Calculated properties

Zr2VN3 in C2/m, #12, biaxially strained by +2% in the (001) plane by PBEsol → longest N bond length in the first coordination shell 2.329 Å, strain component in the direction normal to (001) -0.788 %
SiGe2N4 in P21/m, #11, at 4 GPa by PBEsol → longest N bond length in the first coordination shell 1.845 Å, volume strain εV -1.859 %
Ta2Nb3C2N3 in Amm2, #38, biaxially strained by +1% in the (001) plane by r2SCAN → longest N bond length in the first coordination shell 2.295 Å, strain component in the direction normal to (001) -0.573 %
NbVN2 in Pmm2, #25, biaxially strained by +1.6% in the (001) plane by PBE → longest N bond length in the first coordination shell 2.206 Å, strain component in the direction normal to (001) -0.835 %
InBN2 in Cm, #8, +2% uniaxial deformation along [010] by r2SCAN → longest N bond length in the first coordination shell 1.558 Å, ⟨ε⊥⟩ -0.405 %
Zr2TaNb2N5 in Imm2, #44 by r2SCAN → longest N bond length in the first coordination shell 2.306 Å
WMo3N2 in Imm2, -1.6% biaxial strain in the (100) plane by PBE → longest N bond length in the first coordination shell 2.142 Å, strain component in the direction normal to (100) 0.909 %
Hf5ZrN6 in P2/m, -0.5% uniaxial strain along [010] by r2SCAN → longest N bond length in the first coordination shell 2.315 Å, ⟨ε⊥⟩ 0.142 %
CrWN2 in Pmm2, #25, -2% uniaxial deformation along [010] by PBEsol → longest N bond length in the first coordination shell 2.120 Å, ⟨ε⊥⟩ 0.404 %
Ti4V3MoN4 in Pmm2, #25, biaxially strained by -1.5% in the (010) plane by PBEsol → longest N bond length in the first coordination shell 2.111 Å, strain component in the direction normal to (010) 0.752 %
HfWMo2N4 in P2/m, #10, at 4 GPa by PBE → longest N bond length in the first coordination shell 2.235 Å, volume strain εV -1.201 %
Hf5Nb3N8 in P2/m, #10, -0.5% uniaxial deformation along [100] by PBE → longest N bond length in the first coordination shell 2.356 Å, ⟨ε⊥⟩ 0.143 %
SnGe5N8 in Pm, #6, biaxially strained by -1.2% in the (001) plane by PBEsol → longest N bond length in the first coordination shell 2.033 Å, strain component in the direction normal to (001) 0.832 %
Ga2AlN3 in Cm, #8, biaxially strained by -4.5% in the (100) plane by PBE → longest N bond length in the first coordination shell 1.961 Å, strain component in the direction normal to (100) 3.409 %
Ca4HfN4 in P-1, #2, biaxially strained by +1% in the (100) plane by r2SCAN → longest N bond length in the first coordination shell 2.082 Å, strain component in the direction normal to (100) -0.818 %
Ge2HfN4 in Cc, #9, biaxially strained by +1.5% in the (100) plane by PBEsol → longest N bond length in the first coordination shell 2.079 Å, strain component in the direction normal to (100) -0.883 %
In3Ga3Al2N8 in Cm, #8, biaxially strained by -3% in the (100) plane by PBE → longest N bond length in the first coordination shell 2.183 Å, strain component in the direction normal to (100) 1.628 %
GaBN2 in Pmm2, #25 by r2SCAN+rVV10 → longest N bond length in the first coordination shell 1.555 Å
YAl2GaN4 in Cmmm, #65, biaxially strained by +3% in the (010) plane by PBE → longest N bond length in the first coordination shell 2.325 Å, strain component in the direction normal to (010) -2.906 %
Mg2GeSiN4 in Pc, #7, +1.5% uniaxial deformation along [100] by LDA → longest N bond length in the first coordination shell 2.106 Å, ⟨ε⊥⟩ -0.320 %
Hf5NbN6 in C2/m, -2% uniaxial strain along [100] by PBEsol → longest N bond length in the first coordination shell 2.278 Å, ⟨ε⊥⟩ 0.544 %
Ta2W2MoN5 in C2, #5, at 6 GPa by PBEsol → longest N bond length in the first coordination shell 2.207 Å, volume strain εV -1.509 %
YSc2InN4 in Pmmm, #47, biaxially strained by +1% in the (100) plane by PBEsol → longest N bond length in the first coordination shell 2.359 Å, strain component in the direction normal to (100) -0.493 %
Ti2N2O in Cmc21, #36, -3% uniaxial deformation along [001] by PBE → longest N bond length in the first coordination shell 1.924 Å, ⟨ε⊥⟩ 0.940 %
Nb8C5N in Cmmm by LDA → longest N bond length in the first coordination shell 2.179 Å
AlGaB4N6 in Pm, #6, biaxially strained by -2% in the (001) plane by r2SCAN → longest N bond length in the first coordination shell 1.656 Å, strain component in the direction normal to (001) 0.530 %
TiTa2Nb2N5 in C2/m, +1% biaxial strain in the (001) plane by PBE → longest N bond length in the first coordination shell 2.321 Å, strain component in the direction normal to (001) -0.722 %
WMoN2 in Pmm2, #25 by PBE → longest N bond length in the first coordination shell 2.236 Å
MnSiN2 (manganese silicon nitride) in Pna21, #33, biaxially strained by -1% in the (010) plane by r2SCAN → longest N bond length in the first coordination shell 1.744 Å, strain component in the direction normal to (010) 0.852 %
In2Ga2AlN5 in C2221, #20, -0.5% uniaxial deformation along [010] by PBE → longest N bond length in the first coordination shell 2.160 Å, ⟨ε⊥⟩ 0.184 %
Al6N3PAs2 in Cm, -1.5% uniaxial strain along [001] by PBEsol → longest N bond length in the first coordination shell 2.035 Å, ⟨ε⊥⟩ 0.494 %
Y6ScAlN8 in C2/m, #12, biaxially strained by -1% in the (001) plane by PBEsol → longest N bond length in the first coordination shell 2.419 Å, strain component in the direction normal to (001) 0.609 %